DFT results

[r2SCAN meta-GGA] Mn5Ti4O18 (P-1): ρ_calc = 4.52 g/cm^3, decomposition energy (negative if stable) = 38 meV per atom, cohesive energy Ec = 5.74 eV atom⁻¹